According to HSE06, WRu2Li [Fm-3m] (on the lattice of WRu2Zn) has a D(E) averaged from about 0.2 eV below to about 0.2 eV above EF of 0.595 states/eV per atom and a ⟨vF⟩ of 4.746 10⁵ m/s.
According to r²SCAN, AuAg3In2 [Amm2] has a D(E) averaged from about 0.2 eV below to about 0.2 eV above EF of 0.284 states/eV per atom, a Drude ħω_p (rms average over x, y and z) of 7.787 eV and a ⟨ρλ⟩ (orientational average) of 10.36 10⁻¹⁶ Ω m².
According to HSE06, Zr2VN3 [Amm2] has a D(E) averaged from about 0.2 eV below to about 0.2 eV above EF of 0.316 states/eV per atom.
At the vdW-DF3-opt2 level, HgSbP [P3m1] shows a D(E) averaged from about 0.2 eV below to about 0.2 eV above EF of 0.292 states/eV per atom and a ⟨vF⟩ of 9.417 10⁵ m/s.
According to PBEsol+SOC, AgAl4 [R-3m] (on the lattice of CoAl4) has a D(E) averaged from about 0.2 eV below to about 0.2 eV above EF of 0.316 states/eV per atom.
At the r2SCAN-L level, NbRu2 [P63/mmc] (on the lattice of MoRu2) shows a D(E) averaged from about 0.2 eV below to about 0.2 eV above EF of 0.995 states/eV per atom.
At the HSE12s level, L12 MnNi3 [Pm-3m] (+2% uniaxial strain along [110], other dimensions held) shows a D(E) averaged from about 0.2 eV below to about 0.2 eV above EF of 0.230 states/eV per atom, a spin polarization around the Fermi energy of 17.79 % and a largest on-site spin moment of 4.256 μB. Experiment gives unstrained MnNi3 (Pm-3m) an ordered moment of 3.2 μB (for Mn, ordered alloy).
According to mBEEF, Ti5TaAu2 [P-4m2] has a D(E) averaged from about 0.2 eV below to about 0.2 eV above EF of 0.715 states/eV per atom.
At the WC level, BaNbRhAs2 [I-4m2] shows a D(E) averaged from about 0.2 eV below to about 0.2 eV above EF of 0.815 states/eV per atom.
According to HSE06, CaSn2 [Cmcm] (remark: doubtful) has a D(E) averaged from about 0.2 eV below to about 0.2 eV above EF of 0.509 states/eV per atom.
According to WC, La2PtPdP2 [P-6m2] (+2% biaxial strain in the (0001) plane) has a D(E) averaged from about 0.2 eV below to about 0.2 eV above EF of 0.287 states/eV per atom.
According to PBEsol, FeRu3Al4 [P4/mmm] (on the lattice of FeNi3Al4) has a D(E) averaged from about 0.2 eV below to about 0.2 eV above EF of 0.731 states/eV per atom, a spin polarization around the Fermi energy of -13.37 % and a largest on-site spin moment of 0.517 μB.
According to PBEsol, LuAuGe [P63mc] (+2% uniaxial strain along [1-100]) has a D(E) averaged from about 0.2 eV below to about 0.2 eV above EF of 0.186 states/eV per atom, a Drude ħω_p (rms average over x, y and z) of 1.743 eV, a ⟨ρλ⟩ (orientational average) of 80.35 10⁻¹⁶ Ω m², an E_strained − E_unstrained of 2.589 meV/atom and a σ_uniaxial (tensile > 0) of 2.162 GPa.
According to LDA (VWN), Pd3Au [I4/mmm] (-0.75% biaxial strain in the (100) plane) has a D(E) averaged from about 0.2 eV below to about 0.2 eV above EF of 1.638 states/eV per atom and a ⟨vF⟩ of 2.362 10⁵ m/s.
At the LDA level, TaRh2 [Cmcm] shows a D(E) averaged from about 0.2 eV below to about 0.2 eV above EF of 0.668 states/eV per atom.
According to HSE06, Ta2NbRu [P4/mmm] (-0.75% biaxial strain in the (100) plane) has a D(E) averaged from about 0.2 eV below to about 0.2 eV above EF of 0.380 states/eV per atom, a ⟨vF⟩ of 6.875 10⁵ m/s, an E_strained − E_unstrained of 2.276 meV/atom and a mean in-plane stress σ∥ (positive = tensile) of -2.965 GPa.
According to rev-vdW-DF2, TaTi3C2N2 [P3m1] has a D(E) averaged from about 0.2 eV below to about 0.2 eV above EF of 0.362 states/eV per atom.
According to HSE06, YAsTe [P4/nmm] (at 1.5 GPa) has a D(E) averaged from about 0.2 eV below to about 0.2 eV above EF of 0.259 states/eV per atom.
At the LDA level, Ta2CrFe [Fm-3m] (+1% biaxial strain in the (001) plane) shows a D(E) averaged from about 0.2 eV below to about 0.2 eV above EF of 0.556 states/eV per atom, a ⟨vF⟩ of 2.962 10⁵ m/s, an E_strained − E_unstrained of 4.534 meV/atom and a mean in-plane stress σ∥ (positive = tensile) of 5.305 GPa.
At the PBEsol level, SrMg5 [P6/mmm] shows a D(E) averaged from about 0.2 eV below to about 0.2 eV above EF of 0.576 states/eV per atom.
At the rev-vdW-DF2 level, MgZn5 [R32] shows a D(E) averaged from about 0.2 eV below to about 0.2 eV above EF of 0.252 states/eV per atom.
According to HSEsol, Ti2Nb2N3 [I4/mmm] (on the lattice of Ti2Mo2N3) has a D(E) averaged from about 0.2 eV below to about 0.2 eV above EF of 0.355 states/eV per atom.
According to N12-SX, AsTe3 [P4/mmm] has a D(E) averaged from about 0.2 eV below to about 0.2 eV above EF of 0.440 states/eV per atom and a ⟨vF⟩ of 15.01 10⁵ m/s.
At the r²SCAN level, Nb5VIn2 [I4/mmm] shows a D(E) averaged from about 0.2 eV below to about 0.2 eV above EF of 0.557 states/eV per atom.